At the r²SCAN+rVV10 level, layered hexagonal (held flat) AlN with Ca on 4.17% of the cation sites and Si on 4.17% of the cation sites (stress-free, one quasi-random Al44Ca2Si2N48 cell) shows an effective coordination number of N of 4.6 and an average bond length lav of N of 1.947 Å.

At the r²SCAN+rVV10 level, wz-AlN:Mg,Ti with 8.33% Mg and 8.33% Ti as percentages of all cation sites ((0001) film, εxx = εyy = +2%, single SQS cell (Al40Mg4Ti4N48)) shows an effective coordination number of N of 3.9 and an average bond length lav of N of 1.919 Å.

At the r²SCAN+rVV10 level, Be/Sn co-substituted GaN in the layered hexagonal phase, kept flat, with cation-site fractions of 16.7% and 16.7%, respectively (fully relaxed Ga32Be8Sn8N48 supercell, one special quasi-random structure) shows an effective coordination number of N of 3.2 and an average bond length lav of N of 1.895 Å.

At the r²SCAN+rVV10 level, zb-Al0.67Sc0.33N:B with B on 16.7% of cation sites (fully relaxed Al24Sc16B8N48 supercell, one special quasi-random structure) shows an effective coordination number of N of 2.7 and an average bond length lav of N of 1.761 Å.

At the r²SCAN+rVV10 level, wz-GaN:Mg,Hf with 12.5% Mg and 12.5% Hf as percentages of all cation sites (fully relaxed Ga36Mg6Hf6N48 supercell, one special quasi-random structure) shows an effective coordination number of N of 3.9 and an average bond length lav of N of 1.974 Å.

At the r²SCAN+rVV10 level, B1-phase GaN with Zn occupying 25% and Si occupying 25% of cation sites (fully relaxed Ga24Zn12Si12N48 supercell, one special quasi-random structure) shows an effective coordination number of N of 5.0 and an average bond length lav of N of 2.028 Å.

According to r²SCAN+rVV10, monoclinic HfO2 of space group P21/c doped with Ta at a 3.12% cation-site fraction and N at a 1.56% anion-site fraction (fully relaxed Hf31TaO63N supercell, one special quasi-random structure) has an effective coordination number of N of 3.6 and an average bond length lav of N of 2.114 Å.

According to r²SCAN+rVV10, NaCl-type Al0.83Sc0.17N with In substituting 4.17% of the cations (fully relaxed Al38Sc8In2N48 supercell, one special quasi-random structure) has an effective coordination number of N of 5.8 and an average bond length lav of N of 2.069 Å.